Computed values

formula  space group  system  theory  remark  result
orthorhombic TaIr  Pmma, No. 51  (001) face, 14.4 Å film  HSE12s  -  calculated band gap 0.00 eV
monoclinic Fe2P2O7  C2/m, No. 12  (010) face, 8.0 Å film  PBEsol  -  surface energy 0.37 J/m2
monoclinic CoPd2  C2/m, No. 12  (001) face, 5.9 Å film  MEAM (force field)  -  surface energy 1.66 J/m2
cubic Na10SrSn12  I-43m, No. 217  neutral point defect V_Na (16-fold site), 46-atom cell, from the pure elements  HSE06  doubtful: it includes the strain energy of another functional's geometry  defect formation enthalpy ΔH_f 1.84 eV
tetragonal CsRbNa2S2  P4mm, No. 99  point defect Cd_Na, 1 in 8  HSE06  -  substitutional energy 2.21 eV
orthorhombic FeRuCo6Ni6  Amm2, No. 38  -  SevenNet-0 (machine-learned potential)  -  cell volume per atom 11.1 A^3/atom
monoclinic Ca2YAgSe4  P2/m, No. 10  -  HSE06  -  bulk elastic modulus 57 GPa
InCrGaF6  C2  neutral F vacancy (site 1 of 3), 27-atom cell  r2SCAN  -  net μ_spin per cell 11 μB; maximum spin magnetic moment on a single atom 3.312 μB
Rb2KRhF6  Fm-3m  Ag substituting for K, 1 in 4  HSE06  -  substitutional energy 3.63 eV
Ba3Ga2Si4  C2/m  -  SOGGA  doubtful: it includes the strain energy of another functional's geometry  E_form -0.49 eV per atom
tetragonal Sr2TiPtO6  I4/m, No. 87  point defect Ga_Pt, 1 in 4  vdW-DF2  doubtful: it includes the strain energy of another functional's geometry  substitutional energy -2.83 eV
ZrSnS4  P1  -  r2SCAN+D3(BJ)  -  cell length a 3.655 Å; lattice parameter b 6.416 Å; lattice parameter c 12.42 Å
MgCu2SnTe4  P-42m  neutral Sn vacancy, 32-atom cell  PBEsol  -  density of states within about 0.4 eV of the Fermi energy 0.517 states/eV per atom
tetragonal Sr2PdIn2Sn4  I4/mmm, No. 139  (101) face, 11.4 Å film  r2SCAN  -  density of states within about 0.2 eV of the Fermi energy 0.475 states/eV per atom
TaNb3Cr3  P6mm  -  PET-OMat-S (machine-learned potential)  -  cell volume per atom 15.6 A^3/atom
Au2FeCoF12  P-1  -  r2SCAN+rVV10  -  cell volume per atom 12.9 A^3/atom
PtPdTe3Se  P3m1  sheet, 3 layers  rVV10  -  cleaving energy 0.84 J/m2
tetragonal SrMg2PtIn  I4mm, No. 107  (100) face, 6.6 Å film  r2SCAN  -  density of states within about 0.2 eV of the Fermi energy 0.547 states/eV per atom
tetragonal Hf2Ir2Co2InAl  P-4m2, No. 115  point defect Zn_Co, 1 in 8  PBEsol  doubtful  substitutional energy 0.45 eV
hexagonal Mg4IrRhSn2  P-6m2, No. 187  neutral point defect Rh_Ir, 32-atom cell  r2SCAN  -  density of states within about 0.4 eV of the Fermi energy 0.378 states/eV per atom
triclinic Y6S3Te2Se4  P1, No. 1  -  r2SCAN+D3(BJ)  -  E_form -2.10 eV per atom
BaSrPt  P3m1  (11-20) surface, 6.6 Å film  HSE06  doubtful: it includes the strain energy of another functional's geometry  surface energy 0.51 J/m2
tetragonal Pd2Cu  I4/mmm, No. 139  point defect Ag_Cu, 1 in 9  r2SCAN  doubtful  density of states within about 0.4 eV of the Fermi energy 1.039 states/eV per atom
rhombohedral ordered Hf0.25Zr0.75Se2  R-3m, No. 166  neutral point defect Li_i, 24-atom cell  r2SCAN+D3(BJ)  -  maximum displacement of a host atom from its unrelaxed position 0.047 Å